Simulation summary

Ga at the Σ5 (310)[001] symmetric tilt grain boundary in fcc Al (one solute atom per 1.01 nm²) was studied in GGA-PBEsol (remark: the same calculation in r2SCAN missed its lab check), where its solute segregation energy to the lowest-energy site from a substitutional site in bulk Al (negative if bound) equals -0.18 eV.

An ordered monolayer of the carboxylic acid C12H25NO2 (R-COOH → RCOO* + ½ H2, R = 11-aminoundecyl) on bare (111)-oriented platinum surface (areal density 5 nm⁻², 1-molecule supercell) was studied in rev-vdW-DF2, where its number of gauche dihedrals in the tail chains equals 0 per cell, its average number of bonds anchoring the adsorbate to the surface equals 2 per molecule and its avg. bond length, adsorbate O to substrate Pt equals 2.12 Å.

Within r²SCAN+rVV10, a C atom (bonded to 3 H and N; one of 8 alike) of intact adsorbed Zr(NMe2)4 on TiSi₂(001) (Strukturbericht C54, clean surface) (at a coverage of 0.64/nm²) (remark: the thin slab distorts; the surface is metastable, as it has a lower form; a bond of the surface opens) is found to have a length of the shortest carbon–hydrogen bond of 1.09 Å, a largest bond length d(C–H) of 1.10 Å, a bond distance R(C–N) of 1.48 Å and a vertical offset Δz from the highest non-H atom of the pre-adsorption surface of 3.1 Å.

Within PBEsol + a Boltzmann size-effect model, C14 YOs₂ (P6₃/mmc, #194) (grain-boundary-free, perfectly rough surfaces (p = 0), orientationally averaged) (remark: not checked against measurements; its bulk resistivity comes from a calculation that missed its lab check; the phonons aren't converged; the lattice has imaginary phonons at 295 K in one or more functionals; the mean free path is too short for Boltzmann transport to be reliable) is found to have an electrical resistivity at T = 295 K for a square cross-section interconnect line with 5 nm width of 95.2 μΩ·cm, an electrical resistivity at T = 295 K for a square cross-section interconnect line with 10 nm width of 83.9 μΩ·cm, an electrical resistivity at T = 295 K for a square cross-section interconnect line with 20 nm width of 78.6 μΩ·cm and an electrical resistivity at T = 295 K for a square cross-section interconnect line with 50 nm width of 75.5 μΩ·cm.